According to RPBE, a single Ru adatom on Co-substituted Cu(100) (Co in 1/4 of the top layer) (remark: not checked against measurements; the added element's arrangement is assumed) has a minimum activation energy for surface diffusion by hopping of 1.349 eV and an Ea for exchange with a surface atom of 0.627 eV.
At the r2SCAN+rVV10 level, a single Ni atom adsorbed on W(100) (remark: this method missed its lab check on barriers; a lower route may have been missed; the slab's magnetism may be an artefact) shows a minimum activation energy for surface diffusion by hopping of 1.097 eV.